Formula; Symmetry; System; Functional; Remark; Result
TaMo3W4B4; Amm2; -; r²SCAN; -; DOS within ~0.4 eV of EF 0.489 states/eV per atom
LiDySe2; R-3m; neutral Li vacancy, 28-atom cell; GGA-PBEsol; -; "DOS within ~0.4 eV of EF 1.262 states/eV per atom; spin polarization near the Fermi level -87.64 %; total spin magnetic moment of the cell 35.73 Bohr magnetons; largest single-site spin moment (m_max) 4.839 Bohr magnetons"
BaPt2As2; I4/mmm; -; HSE; -; DOS within ~0.4 eV of EF 0.382 states/eV per atom
Zr3GeSi; C2/m; -; GGA-PBEsol; -; DOS within ~0.4 eV of EF 0.698 states/eV per atom
BaFe4Sb12; Im-3; neutral vacancy on the antimony sublattice, supercell size: 34 atoms; r²SCAN; doubtful; "DOS within ~0.4 eV of EF 0.456 states/eV per atom; spin polarization near the Fermi level -11.29 %; total spin magnetic moment of the cell 5.731 Bohr magnetons; largest single-site spin moment (m_max) 2.369 Bohr magnetons"
Ti4TaRu; C2/m; Hf substituting for Ti (next to 1 Ru), 1 in 24; r2SCAN+D3(BJ)+SOC; -; DOS within ~0.4 eV of EF 1.067 states/eV per atom
VSnS3Se; Ima2; Cl substituting for Se, 25% Cl; TM; -; "DOS within ~0.4 eV of EF 0.406 states/eV per atom; spin polarization near the Fermi level 75.44 %; total spin magnetic moment of the cell 4.958 Bohr magnetons; largest single-site spin moment (m_max) 1.418 Bohr magnetons"
Ba5Al5P; P-6m2; barium-site yttrium (9-fold site), substitution level 1/15; HISS; -; DOS within ~0.4 eV of EF 0.283 states/eV per atom
Mg2Ag3Cd3; P-6m2; -; r2SCAN+D3(BJ); doubtful; DOS within ~0.4 eV of EF 0.274 states/eV per atom
rutile-type iridium oxide; -; neutral vacancy on the iridium sublattice, supercell size: 24 atoms; GGA-PBEsol; -; DOS within ~0.4 eV of EF 0.546 states/eV per atom
Hf3SiC; Cmcm; neutral C vacancy, 30-atom cell; r²SCAN; -; DOS within ~0.4 eV of EF 0.505 states/eV per atom
Pd5Ag7Sn3Sb; Pm; silver-site zinc (site 6 of 7), substitution level 1/14; r2SCAN+SOC; -; DOS within ~0.4 eV of EF 0.363 states/eV per atom
211 MAX phase Nb2AlC; -; -; r2SCAN+rVV10; -; DOS within ~0.4 eV of EF 0.352 states/eV per atom
Pd3Au3Ga2; P-62m; Ni substituting for Pd, 1 in 9; EV93; -; DOS within ~0.4 eV of EF 0.405 states/eV per atom
Pu2Ir3Rh3B4; P6/mmm; Zr substituting for Pu (next to 6 B, 2 Pu and 12 Rh), 1 in 4; BEEF-vdW; -; "DOS within ~0.4 eV of EF 0.945 states/eV per atom; spin polarization near the Fermi level 61.13 %; total spin magnetic moment of the cell 15.36 Bohr magnetons; largest single-site spin moment (m_max) 5.086 Bohr magnetons"
Ag7Al3; Pm; silver-site cadmium (site 3 of 7), substitution level 1/28; mBEEF; -; DOS within ~0.4 eV of EF 0.238 states/eV per atom